{"compound": "IGZO (InGaZnO4)", "space_group": "P2/m, #10", "system": "Va_{In}, row-type Ga/Zn arrangement, defect charge 0, spin state 1/2, In position with CN = 6 (O ligands, mean distance 2.19 Å), roughly C1-symmetric", "method": "PBEsol on HSE06 geometries", "remark": "the state is in doubt", "sum of Ga atomic spin populations [electrons]": 0.00, "sum of In atomic spin populations [electrons]": 0.00, "sum of O atomic spin populations [electrons]": 0.99, "sum of Zn atomic spin populations [electrons]": 0.01}